amorphous In-Ga-Zn oxide (In:Ga:Zn = 1:1:4), O atom (bonded to 1 Ga and 3 Zn; 3.36 Å from the defect) at interstitial H (charge -1; as H on metal; nearest metals Zn at 1.7 Å, Zn at 1.8 Å, Zn at 2.2 Å, Zn at 2.7 Å and Zn at 2.9 Å)
functional: HSE06 on r²SCAN geometries
remark: such values missed their lab check; a learned potential made the glass; usually not the lowest form at this charge
quadrupole coupling C_Q of ¹⁷O: 2.86 MHz

Cu native-oxide surrogate, Cu2O(100) with 5.6 bridging OH per square nanometer, tetrakis(dimethylamido)hafnium adsorbed on a full inhibitor layer of bis(dimethylamino)dimethylsilane (bound by SiMe2(NMe2)2 + H* → SiC4H12N* + C2H7N; 1.4 per nm²), surface cell area 1.43 nm², p = 10 Pa
functional: transition-state theory on HSE06-D3(BJ)//r²SCAN+rVV10
remark: not checked against measurements; with estimated vibrations
log10 of the equilibrium fractional coverage by the intact molecule, ignoring reactions (250 °C): -6.4

Zn and Si co-doped wurtzite AlN (8.33% and 8.33% of cation sites, respectively), (0001) film, equibiaxial strain 0%, one SQS realization, cell contents Al40Zn4Si4N48
functional: LDA
remark: not checked against measurements
static permittivity perpendicular to c (at fixed strain): 8.44
static permittivity along c (at fixed strain): 9.94

neutral Xe atom interacting with a neutral Cs atom in vacuum, lowest-energy electronic solution found, vs. two non-interacting atoms
functional: scalar-relativistic MP2
remark: not checked against measurements
interaction energy (4 Å apart): 0.046 eV

amorphous SiO2 with 4.1 OH per nm², band of the O-H stretch of weakly hydrogen-bonded OH bonded to Si (one mode per cell) at the reacting site after the step O-H* + Si(nPr)Cl3 → O-Si(nPr)Cl2* + HCl, 1.5 nm² cell
functional: rev-vdW-DF2
remark: such values missed their lab check in r2SCAN+rVV10; one small patch, and a learned potential made the glass; the product may have lower forms
harmonic wavenumber: 3512 cm-1

clean copper (111) surface, pentakis(dimethylamido)tantalum adsorbed, surface cell area 0.88 nm²
functional: r²SCAN+rVV10
remark: crowded by its periodic images
change in the cell's dipole moment on adsorption (positive if its positive end points outward): 0.65 e Å
change in work function on adsorption: -1.34 eV
zero-point correction to the adsorption energy: -0.07 eV
harmonic entropy of adsorption (250 °C, 1 bar): -200 J/(mol K)

the gas-phase silylation MoO2Cl2 + SiH4 → MoO2(SiH3)Cl + HCl
functional: CCSD(T)//ωB97X-D3(BJ)
remark: not checked against measurements; a species has a lower, rearranged form
reaction enthalpy at 298 K: 108.4 kJ/mol

a-In–Ga–Zn–O with cation ratio In:Ga:Zn = 1:2:1, Ga atom (neighbours O at 1.84, 1.86, 1.97 and 2.06 Å; H at 1.66 Å; nearest metal In at 3.20 Å; 1.66 Å from the defect) at an O vacancy holding one H (charge -1; as H on metal; the missing O was bonded to 1 In, 2 Ga and 1 Zn; nearest metals Ga at 1.8 Å, In at 2.0 Å, In at 2.2 Å, Zn at 2.5 Å and In at 3.2 Å)
functional: r²SCAN ΔSCF
remark: not checked against measurements; a learned potential made the glass; the structure isn't a minimum in HSE06; metals trap two of the electrons, and in HSE06 such forms are almost never as stable as charge +1; without the cell's charged background, about 0.2 eV higher per unit of positive charge
core-level Ga 2p binding-energy shift (relative to its element's mean in the defect-free film): -0.37 eV

planar-constrained hexagonal h-AlN with 8.33% of the cations replaced by Gd, 0% biaxial strain relative to the wurtzite phase's (0001) plane, one Al44Gd4N48 SQS cell
functional: r²SCAN+rVV10
remark: not checked against measurements
energy relative to the wurtzite film: 424.8 meV per formula unit

neutral V atom interacting with a neutral Nb atom in vacuum, lowest-energy spin-unrestricted solution found
functional: scalar-relativistic r²SCAN
net number of unpaired spins (1.2 Å apart): 0.00
net number of unpaired spins (1.3 Å apart): 0.00
net number of unpaired spins (1.4 Å apart): 0.00
net number of unpaired spins (1.5 Å apart): 2
net number of unpaired spins (1.6 Å apart): 2

LuNiGa4 (Cmcm), at the r2SCAN equilibrium geometry, lattice constants ordered a < c < b
functional: PBEsol
mean Fermi velocity: 7.26 ×10⁵ m/s

otherwise clean Si(001)-2×1, with one Ge atom just under the site, reaction PH2* → PH* + H* (decomposition of an adsorbed fragment; the group's H moves to a surface Si atom that is two bonds from its site, and its P atom bonds to a surface Si atom that is bonded to its site) at the two atoms of one dimer (Si-PH2 and Si-H), 2.36 nm² cell
functional: RPBE//r²SCAN+rVV10
remark: r2SCAN+rVV10 missed its lab check on barriers; a bare dimer is flat rather than buckled in some state
activation barrier: 0.97 eV
reverse barrier: 0.75 eV

thermal ALD of CoSi2 on Si-terminated CoSi2(111) from CoCl2, then SiH4, then H2, doses: 10 Pa for 2 s then 100 Pa for 10 s then 100 Pa for 10 s, with 5 s purges
functional: a mean-field microkinetic model on optB88-vdW//rev-vdW-DF2 (worse than guessing on published processes)
remark: this model missed its lab check; growth from the precursor alone may be false; some by-products' volatility is assumed; saturation is unsure, as dense layers rebuild the surface; a dose's limit may be the assumed depth at some temperatures
lowest temperature of the ALD window (scanned from 50 to 400 °C): 125 °C
highest temperature of the ALD window (scanned from 50 to 400 °C): 250 °C

4H-SiC(0001), with one OH on each top Si atom, etch step (*C)3Si(OH) + HBr(g) → (*C)3SiBr + H2O(g) (HBr replacing OH), 0.98 nm² cell
functional: r²SCAN+rVV10
remark: on the hexagonally stacked one of this polytype's two terraces; the saddle covers only a later part of the step; the saddle may be that of another motion
Si-Br distance at the transition state (a bond that the reaction forms): 4.84 Å
O-H distance at the transition state (a bond that the reaction forms): 0.98 Å
Br-H distance at the transition state (a bond that the reaction breaks): 2.16 Å
Si-O distance at the transition state (a bond that the reaction breaks): 3.82 Å

wurtzite AlN with Dy on 16.7% of the cation sites, stress-free, one quasi-random Al40Dy8N48 cell, single domain
functional: r²SCAN+rVV10
remark: not checked against measurements
elastic constant C11: 318 GPa
elastic constant C12: 139 GPa
elastic constant C13: 118 GPa
elastic constant C33: 297 GPa
elastic constant C44: 95 GPa

gaseous TiCpH2, name: (cyclopentadienyl)dihydridotitanium
functional: B2GP-PLYP-D3(BJ)//ωB97X-D3(BJ)
remark: not checked against measurements
vertical ionization energy: 7.36 eV
adiabatic ionization energy (the cation is rearranged): 6.34 eV
vertical electron affinity: 0.53 eV
adiabatic electron affinity: 0.81 eV
anion vertical detachment energy: 0.97 eV